1. bcc Fe (Im-3m), (001) surface, 5.7 Å film: PBE WF 4.0 eV [lab value: work function = 4.4 eV ((001) face, approximate value)]
2. HfSiC2 (R3m), neutral Si vacancy, 28-atom cell, from the pure elements: PET-OMat-S (machine-learned potential) defect formation energy 5.8 eV
3. Hg4ZnSe5 (R3m): Stillinger-Weber (force field) bulk modulus K 55 GPa
4. hcp Ru (P63/mmc), (0001) surface, 6.4 Å film: r2SCAN (remark: doubtful: it includes the strain energy of another functional's geometry) surface energy γ 2.7 J/m^2